Computed values

With vdW-DF3-opt1, we obtain for CrIr (Pmma) a DOS near E$_F$ (about ±0.2 eV) of 0.874 states/eV per atom and a mean carrier speed at the Fermi energy of 3.898 10⁵ m/s.
Calculations on CrCoNi2 (P4/mmm) with LDA (remark: doubtful) yield a DOS near E$_F$ (about ±0.2 eV) of 1.247 states/eV per atom, a mean carrier speed at the Fermi energy of 2.026 10⁵ m/s, a degree of spin polarisation around E$_F$ of 76.91 % and a maximum local spin moment of 1.639 μ_B.
Calculations on TiPt$_8$ (I4/mmm) with rev-vdW-DF2 yield a DOS near E$_F$ (about ±0.2 eV) of 0.924 states/eV per atom.
Calculations on β-MoB (+1.6% biaxial strain parallel to (001)) with revTPSS yield a DOS near E$_F$ (about ±0.2 eV) of 0.489 states/eV per atom and a mean carrier speed at the Fermi energy of 5.613 10⁵ m/s.
Calculations on In$_4$AuCu (I422) with SOGGA11 yield a DOS near E$_F$ (about ±0.2 eV) of 0.398 states/eV per atom.
With HSE12s+SOC, we obtain for Y3Au2Ga (P4/mmm) (-0.75% uniaxial strain along [100]) a DOS near E$_F$ (about ±0.2 eV) of 0.460 states/eV per atom, a total energy per atom referenced to zero strain of 0.240 meV/atom and an axial stress under uniaxial loading (tensile positive) of -0.657 GPa.
Calculations on Ti5Si (Cmmm) with GAM yield a DOS near E$_F$ (about ±0.2 eV) of 1.446 states/eV per atom.
With BEEF-vdW, we obtain for Ga$_3$C (R$\bar{3}$m) (at the lattice parameters of Al$_3$C) a DOS near E$_F$ (about ±0.2 eV) of 0.323 states/eV per atom and a mean carrier speed at the Fermi energy of 8.727 10⁵ m/s.
With LDA, we obtain for NiNbP$_2$ (P6$_3$/mmc) (at the lattice parameters of NiMoP$_2$) a DOS near E$_F$ (about ±0.2 eV) of 0.378 states/eV per atom.
Calculations on Co$_2$HfSi$_2$ (I4/mmm) with HISS yield a DOS near E$_F$ (about ±0.2 eV) of 0.258 states/eV per atom.
With r2SCAN, we obtain for IrPtCu (P4/nmm) a DOS near E$_F$ (about ±0.2 eV) of 0.604 states/eV per atom.
With LDA (VWN), we obtain for MoN (P6$_3$/mmc) (under uniaxial strain of +1% in the [0001] direction) a DOS near E$_F$ (about ±0.2 eV) of 0.390 states/eV per atom.
With HISS, we obtain for Mo$_3$Ni (Pm$\bar{3}$n) a DOS near E$_F$ (about ±0.2 eV) of 0.710 states/eV per atom, a modulus of rigidity (Hill average) of 117.6 GPa, a Young's modulus (Voigt–Reuss–Hill average) of 310.9 GPa, a second-order elastic constant C$_{11}$ of 552.0 GPa, a second-order elastic constant C$_{12}$ of 161.0 GPa and a second-order elastic constant C$_{44}$ of 82.57 GPa.
With PBEsol, we obtain for LaRhAsF (P4/nmm) a DOS near E$_F$ (about ±0.2 eV) of 0.431 states/eV per atom, a modulus of rigidity (Hill average) of 65.76 GPa, a Young's modulus (Voigt–Reuss–Hill average) of 167.4 GPa, a second-order elastic constant C$_{11}$ of 209.2 GPa, a second-order elastic constant C$_{12}$ of 95.60 GPa and a second-order elastic constant C$_{13}$ of 87.97 GPa.
Calculations on Ba$_2$AuIn$_3$ (Cm) (+3% biaxial (001) strain at constant perpendicular cell length) with r2SCAN yield a DOS near E$_F$ (about ±0.2 eV) of 0.606 states/eV per atom, a total energy per atom referenced to zero strain of 14.57 meV/atom and an average in-plane stress (tensile positive) of 2.359 GPa.
Calculations on CrRh$_4$ (I4/m) (+1% axial strain along [100] at fixed cross-section) with r2SCAN yield a DOS near E$_F$ (about ±0.2 eV) of 0.970 states/eV per atom, a degree of spin polarisation around E$_F$ of 23.85 %, a maximum local spin moment of 2.897 μ_B, a total energy per atom referenced to zero strain of 1.669 meV/atom and an axial stress under uniaxial loading (tensile positive) of 3.787 GPa.